First-principles data

LAK predicts that Pd2Te3 [R-3m] has a calculated band-gap energy of 0.00 eV.
HSE06 predicts that an ultrathin sheet of In2Si2P3Br3 has a calculated band-gap energy of 2.43 eV.
r²SCAN predicts that Al5SiS4 [I4/m] (at a pressure of 12 GPa) has a calculated band-gap energy of 0.00 eV.
HSE06+D3(BJ) predicts that C6H8N3O5Re [P-1] (at a pressure of 2 GPa) has a calculated band-gap energy of 4.30 eV.